Simulation summary

PBEsol run on orthorhombic PtSi (space group Pnma), (010) surface, 3.6 Å film (remark: doubtful) finished: density of states within about 0.4 eV of the Fermi level = 0.539 states/eV per atom
r²SCAN+rVV10 run on MnCrAl₂O₄Cl₄ (space group Fmm2, no. 42), freestanding sheet, 2-layer-thick film finished: cleavage energy = 0.25 J/m2